Calculations on a Zn atom (bonded to 4 O; 3.41 Å from the defect) at interstitial H (charge -1; as a hydroxyl; nearest metals Zn at 2.4 Å, Ga at 2.7 Å, In at 2.8 Å, In at 2.9 Å and Zn at 3.3 Å) in amorphous InGaZnO₄ (a-InGaZnO₄) with HSE06 on r²SCAN geometries (remark: such values missed their lab check; a learned potential made the glass; metals trap two of the electrons, and in HSE06 such forms are almost never as stable as charge +1; includes a lasting rearrangement of the glass) yield a quadrupole coupling C_Q of ⁶⁷Zn of -16.0 MHz.